Simulation summary

Formula, Symmetry, Case, Method, Result, expt.
ZrAs3, "P21/m, No. 11", non-spin-polarized, r²SCAN+D4, volumetric mass density 6.55 g/cm3; DOS at the Fermi level 0.155 per eV per atom, -
CsSc3Ru2Sn, P4/nmm, -, r2SCAN, volumetric mass density 5.57 g/cm3; formation energy ΔE_cp relative to the most competing phases 82 meV/atom; cohesive energy per atom 4.57 eV atom⁻¹; DOS at the Fermi level 0.53 per eV per atom, -
CdAlSbTe, "R3m, No. 160", -, HSE06+D3, volumetric mass density 5.16 g/cm3, -
BaMg2N2, "P-3m1, No. 164", -, r²SCAN+rVV10, volumetric mass density 4.56 g/cm3; formation energy ΔE_cp relative to the most competing phases 64 meV/atom; cohesive energy per atom 3.89 eV atom⁻¹, -
Mn2CoNi, "Fm-3m, No. 225", -, r2SCAN, volumetric mass density 7.89 g/cm3; formation energy ΔE_cp relative to the most competing phases 10 meV/atom; cohesive energy per atom 4.21 eV atom⁻¹; DOS at the Fermi level 0.42 per eV per atom, -
CoSbSe, Pmn21, -, r²SCAN+rVV10, volumetric mass density 7.84 g/cm3; formation energy ΔE_cp relative to the most competing phases -63 meV/atom; cohesive energy per atom 3.82 eV atom⁻¹, "CoSbSe (marcasite type, Pnnm): density 7.68 g/cm³ (298 K, X-ray density)"
La5IrS4, "I4/m, No. 87", -, r2SCAN, volumetric mass density 6.43 g/cm3; formation energy ΔE_cp relative to the most competing phases 16 meV/atom; cohesive energy per atom 5.95 eV atom⁻¹; DOS at the Fermi level 0.89 per eV per atom, -
YMoN2, "Pnma, No. 62", -, r2SCAN, volumetric mass density 7.37 g/cm3; formation energy ΔE_cp relative to the most competing phases -60 meV/atom; cohesive energy per atom 6.14 eV atom⁻¹; DOS at the Fermi level 0.08 per eV per atom, -